Task: estimate the HISS+SOC result for Hf2TiTe3H6 (space group Cm) (remark: doubtful).
Answer: calculated band gap E$_g$ 0.63 eV

Task: estimate the LDA result for half-Heusler HfPtGe (space group F-43m) (+1.2% uniaxial strain along [001]).
Answer: calculated E$_g$ (direct) 1.421 eV

Q: What does GFN1-xTB (tight binding) give for AlB$_3$As$_4$ (space group R3m, #160)?
A: The mean atomic volume is 15.0 Å³ per atom.

Q: What does HSE06 give for NaLiSc$_2$Te$_4$ (space group I-4, #82)?
A: The mean atomic volume is 36.4 Å³ per atom.

Task: estimate the AM05 result for Pt$_2$B (space group P6$_3$/mmc, #194).
Answer: mean atomic volume 12.5 Å³ per atom

Task: estimate the PET-OMat-S (machine-learned potential) result for CdZn$_2$S$_2$Te (space group P3m1, #156) (remark: without LO-TO splitting).
Answer: maximum zone-center phonon frequency (no LO-TO splitting) 300 cm^-1

Q: What does HSE06 give for AgCuZnSiTeSe$_3$ (space group P1, #1)?
A: The mass per unit volume is 5.369 g/cm³, the mean nearest-neighbour distance is 2.412 Å, the lattice constant a is 5.797 Å, the lattice parameter b is 5.863 Å, the c is 7.012 Å and the average bond length from Se to its 4 closest atoms is 2.482 Å.

Task: estimate the PET-MAD-S 1.6 (machine-learned potential) result for CdAg$_6$Al (space group P4/mmm, #123).
Answer: K$_0$ 82 GPa

Q: What does PBEsol give for BaSrCu$_3$O$_5$ (space group Amm2, #38)?
A: The longitudinal wave velocity of the polycrystalline aggregate is 5.334 km/s, the isotropic aggregate V$_S$ is 2.783 km/s and the Θ$_D$ (elastic) is 386.3 K.

Task: estimate the BEEF-vdW result for HfZrZn (space group P63/mmc).
Answer: calculated band gap E$_g$ 0.00 eV

Q: What does r2SCAN give for Ni$_5$Ag (space group P4/mmm, #123)?
A: The frequency of the lowest Γ-point optical mode (negative values denote imaginary frequencies) is 85.18 cm^-1.

Q: What does LDA give for TaW$_2$Nb (space group F-43m, #216)?
A: The K$_0$ is 269 GPa.